zircon-type HfSiO4, Sc replacing Hf, atoms exchanged with reservoirs of the pure elements / HSE (remark: a lower state may be missing; a hybrid suits this metal reservoir poorly; not checked against measurements) / midgap formation energy 0.57 eV / lowest-formation-energy charge state at midgap -1 e / formation energy in the +1 charge state with the Fermi level at the valence band maximum 3.07 eV / formation energy in the -1 charge state with the Fermi level at the valence band maximum 4.19 eV
amorphous Ga2O3, Ga atom (bonded to 4 O; to 5 O without the defect; 3.61 Å from the defect) at an O vacancy with one H 2.5 Å away (charge -1; as H on metal; the missing O was bonded to 3 Ga; the metals nearest to the vacant site are Ga at 1.1 Å, Ga at 1.6 Å, Ga at 2.5 Å, Ga at 3.1 Å and Ga at 3.4 Å) / LAK on r2SCAN geometries (remark: such values missed their lab check; a learned potential made the glass; metals trap two of the electrons) / ⁷¹Ga C_Q 11.3 MHz
amorphous In-Zn mixed oxide with a molar In-to-Zn ratio of 1:5, O atom (bonded to 1 In and 3 Zn; 2.88 Å from the defect) at interstitial H (charge -1; as a hydroxyl; nearest metals Zn at 2.3 Å, Zn at 2.5 Å, Zn at 2.5 Å, Zn at 2.5 Å and In at 2.8 Å) / r²SCAN (remark: not checked against measurements; a learned potential made the glass; it may ionize in a larger cell; metals trap two of the electrons, and in HSE06 such forms are almost never as stable as charge +1; includes a lasting rearrangement of the glass; without the cell's charged background, about 0.2 eV higher per unit of positive charge; with the core hole its sign may differ) / initial-state oxygen 1s core-electron binding energy minus its mean value in the film without defects -0.39 eV / O 1s binding energy shift without final-state effects, relative to the same atom in the absence of the defect -0.62 eV
a Si vacancy with added 4 H near the interface of HfO2/SiO2 on Si(001), 3.0 Å into the Si from interface 1, the upper (001) face of Si against SiO2 / r²SCAN (remark: one site in one model; a nearby site is lower; a lower state of another sort isn't counted; not checked against measurements) / energy of the passivation reaction with respect to free H2 molecules, for a Fermi level at the center of the Si bandgap (negative values exothermic) -3.19 eV
otherwise H-covered Ge(001)-2×1, reaction In(CH3)3(g) → In(CH3)2* + CH3* (dissociative adsorption) at the two atoms of one dimer (bare Ge and bare Ge), 2.56 nm² cell / rev-vdW-DF2//r2SCAN+rVV10 (remark: not checked against measurements) / E_ads before reaction (negative = bound) -0.65 eV / product energy referenced to the separated reactants -2.13 eV
an O vacancy near the interface of amorphous Hf0.5Zr0.5O2 on amorphous SiO2, 1.2 Å into the amorphous Hf0.5Zr0.5O2 from interface 1, total charge 0, reaction: the O vacancy + H2 → 2 H on its cations / RPBE (remark: one path at one site in one model; the H2 is bound to the site; the start differs between HSE06 and r2SCAN; not checked against measurements) / initial-state energy relative to the isolated neutral site and gas-phase H2 0.85 eV
inward diffusion of O at the Si/Ti-terminated C54-TiSi2(131) surface, axes a < b < c, 1.4 O atoms/nm², from its most stable site on the surface to that up to 2.15 Å deep / r2SCAN+rVV10 + harmonic transition-state theory on rescaled rev-vdW-DF2 geometries and vibrations (remark: not checked against measurements) / lg(k/s⁻¹) at 200 °C -13.1 / lg(k/s⁻¹) at 300 °C -8.5 / lg(k/s⁻¹) at 400 °C -5.3
dissociation of adsorbed CH3N(CH3)CH2CH2NCH3 into CH3N(CH3)CH2CH2NCH2* and H* on Al-terminated NiAl(100) / rev-vdW-DF2 (remark: this method missed its lab check; the barrier may be too low, as DFT didn't follow the whole path) / activation energy from the adsorbed reactant 0.95 eV
Al2SiO5 (amorphous), reaction Si-O + HCl → Si-Cl + H-O of one molecule with one Si-O bond, one reaction site chosen for a low transition state: 1.6 Å bond, attacked Si 4-fold coordinated by O, leaving O linked to 1 Si and 1 Al at 115° from the bond / PBE0-D3(BJ) on r2SCAN+rVV10 geometries (remark: a learned potential made the glass) / computed gamma-point energy gap of the simulation cell before exposure to the molecule 6.62 eV
gas-phase protolysis RuCp2 + CH3C(O)OH → Ru(CH3C(O)O)Cp + CpH / ωB97X-D3(BJ) / activation entropy at 298 K and 1 bar relative to the separated reactants on the singlet surface -145.6 J/(mol K) / zero-point energy correction to the activation enthalpy from separated reactants (singlet pathway) -5.3 kJ mol⁻¹
β-Si3N4(0001) with surface densities of 6.0 NH2/nm² and 6.0 NH/nm², etch step (*N)HfF3 + HCl(g) → *NH + HfClF3(g) (HCl breaking the last Hf-N back bond; once the site has reacted with 2 HF; Hf in place of the reacting Si atom; the site also has a dative bond to *NH2), cell area 1.50 nm² / r2SCAN+rVV10 (remark: a proton is already shared or passed in the adsorbed state) / ΔZPE_ads (before reaction) 0.19 eV
Al3Sc (Pm-3m), L12 structure, under a constant hydrostatic pressure of 8 GPa, in tension along [100], other stresses relaxed, stress and strain counted from the hydrostatic state / r²SCAN (remark: not checked against measurements; approximate; only a few wavevectors were tested) / ideal strength (true stress, limited by phonon instability) 21.6 GPa / engineering strain at which the crystal first becomes unstable in tension 15.6 %
H2 on CH3-covered, Al-terminated RuAl(100) (CH3 coverage 7.4 nm⁻²), A = 1.07 nm² / rev-vdW-DF2 (remark: a stray imaginary mode, so a lower structure may lie near) / H–H bond length in the adsorbate 0.75 Å
amorphous 3:2:1 indium-gallium-zinc oxide, O atom (bonded to 2 In and 1 Ga; 2.78 Å from the defect) at an O vacancy holding two H (charge +2; as one H on metal and a hydroxyl; the missing O was bonded to 2 In and 2 Ga; nearest metals Ga at 1.7 Å, In at 2.3 Å, In at 2.4 Å, Ga at 2.6 Å and In at 3.5 Å) / r²SCAN (remark: such values missed their lab check; a learned potential made the glass) / ¹⁷O QCC (C_Q) 6.14 MHz / η (EFG) 0.13
wurtzite ZnO, complex formed by F replacing O and Sn replacing Zn, most favourable atomic arrangement for each defect charge / HSE (remark: not checked against measurements) / E_f(strained) − E_f(unstrained) for q = +1 at EF = E_VBM, hydrostatic ΔV/V0 = -1.5% 167 meV / E_f(strained) − E_f(unstrained) for q = +1 at EF = E_VBM, hydrostatic ΔV/V0 = +1.5% -166 meV / strain-induced shift in formation energy under -2% in-plane biaxial strain on (001), q = +1, EF = E_VBM 289 meV / strain-induced shift in formation energy under +2% in-plane biaxial strain on (001), q = +1, EF = E_VBM -328 meV / ΔE_form (-1% strain, uniaxial stress ∥ [100], q = +1, EF at VBM, most stable orientation) 36 meV / ΔE_form (+1% strain, uniaxial stress ∥ [100], q = +1, EF at VBM, most stable orientation) -41 meV
clean GaN(10-10), surface Ga atom (bonded to 3 N, and to C of the adsorbate; 0.1 Å above the adsorbate-free surface's top heavy atom; one of 2 alike) beside reacted AlMe3 (split into CH3Al (on Ga and N) and 2 × CH3 (on Ga)), adsorption density 1.01 nm⁻² / r2SCAN ΔSCF on r2SCAN+rVV10 geometries (remark: its lab check passed, but had no case like this; its calibration, in a metal, may not carry over; other products may be lower) / binding energy Eb of the gallium 2p3/2 level with respect to the vacuum level of the surface without adsorbates (calibrated to one measured line) 1121.59 eV
single layer of SnS-type GeSe, at -2% strain along the zigzag axis with the other axis held, in a form that is relaxed from a start with the two planes slid opposite ways, and the metals close together between the chalcogens, on the polar form's lattice / r2SCAN+rVV10 (remark: not checked against measurements; the gap closes away from the polar form, so it's sensitive to the k-mesh) / total energy with respect to the polar structure -69.50 meV per 4-atom cell
amorphous In-Zn mixed oxide with a molar In-to-Zn ratio of 1:1, O atom (bonded to 2 In and 2 Zn; 2.90 Å from the defect) at interstitial H (charge +1; as a hydroxyl; nearest metals Zn at 2.5 Å, Zn at 2.5 Å, Zn at 2.5 Å, In at 2.7 Å and In at 2.8 Å) / HSE06 on r2SCAN geometries (remark: such values missed their lab check; a learned potential made the glass; includes a lasting rearrangement of the glass) / ¹⁷O QCC (C_Q) 1.68 MHz
hydroxylated (001) face of anatase-phase TiO2 bearing 4.7 terminal OH groups per square nanometer, surface Ti atom (bonded to 5 O, and to N of the adsorbate; 1.5 Å below the adsorbate-free surface's top heavy atom) beside intact adsorbed SiMe2(NMe2)2, adsorption density 0.78 nm⁻² / r2SCAN on r2SCAN+rVV10 geometries (remark: the real surface's full reconstruction is left out; at best metastable, as a reacted form is lower; less sure, as electrons probably drifted into a level that the hole pulls down) / final-state Bader charge of Ti, including the core-hole charge 2.07 e
gas-phase abstraction pathway from SiH(CH3)3 + NH2 to Si(CH3)3 + NH3 / transition-state theory with Eckart tunneling on CCSD(T)//ωB97X-D3(BJ) (remark: this method's rates of abstraction were about tenfold off measurements) / log10 k_HPL at 100 °C (k in cm³/molecule/s) -15.0 / log10 k_HPL at 200 °C (k in cm³/molecule/s) -14.4 / log10 k_HPL at 300 °C (k in cm³/molecule/s) -13.9 / log10 k_HPL at 400 °C (k in cm³/molecule/s) -13.6
reaction Ni(iPr-dad)2* → Ni(iPr-dad)* + iPr-dad* on Ni/Si-terminated NiSi(111) precovered with 3.9 I per nm², 1.54 nm² cell, iPr-dad: 1,4-diisopropyl-1,4-diazabutadiene / rev-vdW-DF2 (remark: this method missed its lab check on clean surfaces' barriers; a lower path may have been missed; any barrier to entering the layer is left out) / apparent activation barrier, referenced to the gas-phase reactant -0.24 eV
rearranged form of amorphous HfO2 with F, recoil ejection of O from the surface, kick along the outward normal to the O atom, which has 2 O-Hf bonds to the surface and lies 2.49 Å below the highest atom, 1.19 nm² cell at 0 K, one trajectory after a recoil of 13.32 eV / r2SCAN molecular dynamics (remark: a learned potential made the glass) / F_restoring on O at t = 4.33 fs 4.31 eV/Å / F_restoring on O at t = 9.06 fs 5.41 eV/Å / F_restoring on O at t = 13.57 fs 5.16 eV/Å / F_restoring on O at t = 20.06 fs 3.29 eV/Å / F_restoring on O at t = 27.84 fs 2.01 eV/Å / F_restoring on O at t = 35.35 fs 1.19 eV/Å
TS for inward diffusion of C into FM Ni(111), 2.1 C atoms per nm², between the lowest-energy surface and subsurface (depth ≤ 2.15 Å) sites / rev-vdW-DF2 / maximum atomic displacement d_max in the host 0.40 Å / lattice distortion energy of the host 1.04 eV
the gas-phase dissociation Hf(OMe)4(NMe3) → Hf(OMe)3(NMe3) + OCH3 / B2GP-PLYP-D3(BJ)//ωB97X-D3(BJ) (remark: not checked against measurements) / bond dissociation energy at 0 K 5.25 eV